Calculated properties

Formula & Symmetry & System & Functional & Result \\
\hline
MgZnPb$_{2}$As$_{4}$ & I-4 & +2.4% [100] uniaxial strain, lateral dimensions fixed & GGA-PBEsol & strain-induced change in total energy 3.135 meV/atom; longitudinal stress in uniaxial tension (+) or compression (−) 1.511 GPa \\
chalcopyrite MgSiP$_{2}$ & - & [100], [001] shear strain component = +2.25% & r²SCAN & strain-induced change in total energy 1.862 meV/atom; tangential stress 1.273 GPa \\
CoPdCu2N & P4/mmm & -4.5% biaxial strain in the (001) plane, other dimensions held & PET-OMat-S (machine-learned potential) & strain-induced change in total energy 62.94 meV/atom; average in-plane stress (tensile positive) -22.33 GPa \\
ZnHgTe$_{2}$ & P3m1 & +1.5% biaxial strain parallel to (11-20) & r²SCAN & strain-induced change in total energy 3.439 meV/atom; average in-plane stress (tensile positive) 1.147 GPa \\